DFT results

HSE06 predicts that the Sb_Hf defect in monoclinic HZO [Pc] (polar orthorhombic phase, Hf and Zr in alternate (001) planes, charge -2, spin 1/2, about C1 symmetry, nucleus: O with 2 Zr at 2.04 to 2.18 Å and 1 Sb at 2.09 Å, 4.76 Å from the atom with the most spin) (remark: this charge is never the stable one; a lower, rearranged state exists) has an isotropic ¹⁷O hyperfine coupling a of -14.6 MHz, an axial ¹⁷O hyperfine coupling b (A∥ = a + 2b) of -1.46 MHz, a quadrupole coupling eQVzz/h of ¹⁷O of -3.42 MHz, a field-gradient asymmetry η of 0.71, a net spin on the atom (in its Voronoi cell) of 0.011 electrons and a net s spin on the atom (in its PAW sphere) of 0.002 electrons.
LAK with a full core hole on r2SCAN geometries predicts that an O atom (neighbours Zn at 1.98 Å (which has 4 O), Zn at 1.99 Å (5 O), In at 2.04 Å (4 O), Zn at 2.18 Å (4 O); 3.21 Å from the defect) at an O vacancy (charge +2; the missing O was bonded to 2 In and 1 Ga; nearest metals Ga at 1.9 Å, In at 2.4 Å, In at 2.6 Å, Ga at 3.5 Å and Ga at 3.5 Å) in amorphous InGaZnO₄ quenched at 270 K/ps (broadened by 1 eV, energy scale aligned to the experimental peak of ZnO) (remark: such values missed their lab check; a learned potential made the glass) has an onset of the O K-edge absorption (where the cross-section reaches 0.25 Mb) of 530.15 eV, a centroid of the O K-edge absorption (over 528 to 548 eV) of 538.43 eV, a peak energy of the O K-edge absorption (1st of 5 peaks) of 530.5 eV, a peak energy of the O K-edge absorption (2nd of 5 peaks) of 534.7 eV, a peak energy of the O K-edge absorption (3rd of 5 peaks) of 537.9 eV and a peak energy of the O K-edge absorption (4th of 5 peaks) of 541.2 eV.
RPBE//rev-vdW-DF2 gives the Ni(CO)₃* → Ni(CO)₂* + CO* step on the Ni-terminated (100) facet of δ-Ni₂Si, indexed with b < a < c (remark: this method puts whole depositions too far uphill) a reaction energy (each species adsorbed separately) of -0.34 eV.
r2SCAN gives interstitial Mg in Cu2O [Pn-3m] (remark: this charge state isn't settled) a distance from the Mg atom to its nearest neighbour, O (charge +2) of 1.96 Å, a distance from the Mg atom to its nearest neighbour, O (charge +1) of 1.99 Å and a distance from the Mg atom to its nearest neighbour, O (charge 0) of 1.98 Å.
r2SCAN+rVV10 gives a surface Ni atom (bonded to 6 Al and 4 Ni, and to Ga of the adsorbate; 0.2 Å below the adsorbate-free surface's top heavy atom; one of 2 alike) beside reacted GaMe3 (split into C2H6Ga (on Ni) and CH3 (on Al and Ni)) on bare, unpassivated (110) NiAl (at a coverage of 1.08/nm²) (remark: other products may be lower) a shortest bond length Ni-Al of 2.39 Å, a longest bond length Ni-Al of 2.50 Å, a shortest bond length Ni-Ni of 2.74 Å, a longest bond length Ni-Ni of 2.93 Å and a bond length Ni-Ga (to the adsorbate) of 2.54 Å.
r2SCAN+rVV10 predicts that Rh/TaC(100) (single adatom, bare surface) has a distance to the nearest C atom (at its lowest site) of 1.88 Å, a height above the clean surface's outermost atom (at its lowest site) of 1.70 Å, a Bader charge (at its lowest site) of -0.44 e and a magnitude of its Hirshfeld spin moment (at its lowest site) of 0.00 μB.
ωB97X-D3(BJ) gives gaseous CrBr4 (name: chromium tetrabromide) a zero-point energy of 0.115 eV, a lowest harmonic wavenumber of 73 cm-1 and a highest harmonic wavenumber of 400 cm-1.
r2SCAN+rVV10 predicts that 2-atom Ni nanocluster on ML h-BN (adsorbed without reacting with the surface) (remark: this method missed its lab check) has an energy of the heaped or upright form less the flat-lying form of -0.19 eV.
PBEsol predicts that W in hcp Ru at the symmetric tilt grain boundary with boundary plane (10-12) and rotation axis [1-210] (0.69 nm² per solute atom) (remark: only its sign in r2SCAN was checked against measurements) has a Rice-Wang change in the work of separation per solute atom (negative if embrittling) (solute at its most stable site on either fracture surface) of -0.09 eV.
CCSD(T)//ωB97X-D3(BJ) predicts that dissociative electron attachment to gas-phase ZrOCl₂ yielding ZrCl₂⁻ + O (remark: not checked against measurements) has a thermochemical threshold energy at 0 K of 6.13 eV.
ωB97M-V/SMD//B3LYP-D4 predicts that the third transition state in the aqueous cleavage of the Si-O bond of Si(OSiH3)(OH)F-OSiH3 (a cluster model of SiO2) by water (3 further explicit waters, in pure water, associative path; at this point: Si-O breaks) has a Si-O Wiberg bond order (bond to the leaving group) of 0.20, an intrinsic atomic orbital charge on the central Si of 1.95 e and an intrinsic atomic orbital charge on the leaving O of -0.86 e.
PBEsol predicts that the Σ37 (750)[001] symmetric tilt grain boundary in fcc Al (remark: not checked against measurements) has a work of separation of 1.91 J/m².